DFT results

Within r²SCAN, a neutral Hf vacancy (V_Hf) in Hf1 N4 Sc4 (R-3m) (36-atom simulation cell, with respect to the elemental phases) (remark: doubtful) is found to have a defect formation energy of 3.96 eV.
Within LC-ωPBE, a neutral H interstitial (H_i) in Ge2 O8 Ti1 Zr1 (Cm) (36-atom supercell) (remark: doubtful) is found to have a calculated widest gap near the Fermi level of 7.377 eV.
A neutral Se vacancy (V_Se) in Ba3 Cu2 Fe2 O5 Se2 (I4/mmm) (28-atom simulation cell, with respect to the elemental phases) was studied in HSE (remark: not the ground state; doubtful: it includes the strain energy of another functional's geometry), where its defect formation energy equals 3.03 eV.
Bi3 Na3 S8 Zr1 (R-3m) was studied in HSE, where its calculated band gap equals 2.55 eV.
A Ga substitutional on Cd (Ga_Cd) (next to 4 Te) in Cd2 S2 Te3 Zn3 (Cm) (1 of 6 replaced) was studied in GGA-PBEsol (remark: doubtful), where its net spin moment of the cell equals 0.333 μB and its largest spin moment on one atom equals 0.055 μB.
A (10-11)-oriented surface of Hg2 Yb1 (P6/mmm) (10.6-Å-thick slab) was studied in GGA-PBEsol (remark: doubtful), where its density of states within about 0.2 eV of the Fermi level equals 1.369 states/eV per atom.
Within PET-OMat-S (machine-learned potential), a (100)-oriented surface of Bi2 Mg4 N1 (I4/mmm) (10.9-Å-thick slab) is found to have a surface energy of 0.56 J/m2.
Within r²SCAN, a Co substitutional on Ni (Co_Ni) in Ni1 Sb3 Zr5 (P63/mcm) (doped with 16.7% cobalt) is found to have a density of states within about 0.4 eV of the Fermi level of 0.642 states/eV per atom.
A (101)-oriented surface of scheelite SrWO4 (I41/a) (14.8-Å-thick slab) was studied in WC, where its calculated band gap equals 4.67 eV.
Within GGA-PBEsol, K1 La1 O6 Ti2 (P4/mmm) is found to have a lattice constant a of 3.887 Å and a lattice constant c of 7.805 Å.
Within PET-MAD-S 1.6 (machine-learned potential), Ta4GaTe2Se2S4 (Imm2) is found to have a bulk modulus of 58 GPa.
La2Ni2Sn (P4/mbm) was studied in PET-OMat-S (machine-learned potential), where its elastic constant C44 equals 27.56 GPa, its Poisson's ratio (Hill average) equals 0.359, its longitudinal speed of sound in a polycrystal equals 3.539 km/s, its transverse speed of sound in a polycrystal equals 1.658 km/s and its elastic Debye temperature equals 196.7 K.
BaAuP (P63/mmc) was studied in TM, where its density of states within about 0.4 eV of the Fermi level equals 0.183 states/eV per atom.
Within OFR2, As substituting for Ge (next to 1 Ge and 3 Sn) in Sn5Ge7 (P3) (1 in 21) (remark: doubtful: it includes the strain energy of another functional's geometry) is found to have a substitution energy of 0.10 eV.
Within r²SCAN, ordered Ba0.75Sr0.25O (Cmmm) is found to have an energy of formation of -2.79 eV/atom.
A neutral Cu interstitial in Zr3NiCu2Al3 (P31m) (27-atom cell) was studied in HSE, where its density of states within about 0.4 eV of the Fermi level equals 0.382 states/eV per atom.
Within PET-OMat-S (machine-learned potential), a Na substitutional on Zr (Na_Zr) (8-fold site) in Al1 Cu1 Ni1 Zr1 (P-6m2) (1 of 8 replaced) is found to have a substitution energy of 2.25 eV.
A sheet of Co2TeO3Cl2 was studied in r2SCAN-L, where its largest spin moment on one atom equals 2.544 μB.
A Ga substitutional on Zn (Ga_Zn) in As1 Cu1 Zn1 (F-43m) (1 of 8 replaced) was studied in MS-B86bl, where its density of states within about 0.4 eV of the Fermi level equals 0.247 states/eV per atom.
Within HSE, a (110)-oriented surface of Pb1 Se2 Sr1 (P4/mmm) (12.3-Å-thick slab) is found to have a calculated band gap of 1.83 eV.
Within WC, a (101) film of TaAu (about 8 Å thick ({221} on the underlying cubic axes), with Cu for the outermost Au) is found to have a density of states within about 0.2 eV of the Fermi level of 0.616 states/eV per atom.
Within r2SCAN+rVV10, In1 Ni2 Sn2 (Pmmn) is found to have an energy of formation of -0.14 eV/atom.
Ge4 Ta3 Ti3 (C2) was studied in vdW-DF3-opt1, where its density of states within about 0.4 eV of the Fermi level equals 0.406 states/eV per atom.
Cl substituting for Te in kotulskite (PdTe) (P63/mmc) (1 in 24) was studied in GGA-PBEsol (remark: doubtful), where its density of states within about 0.4 eV of the Fermi level equals 0.441 states/eV per atom.